Crystal & Space group & Case & Functional & Enthalpy of formation [eV per atom] \\
\hline
hexagonal MoWN$_2$ & P$\bar{6}$m2, hexagonal & P$\bar{6}$m2 configuration, 8% heteroatomic pairs & DFT-PBEsol & -0.41 \\
trigonal Al$_3$NP$_2$ & P3m1, trigonal & - & DFT (LDA) & -0.67 \\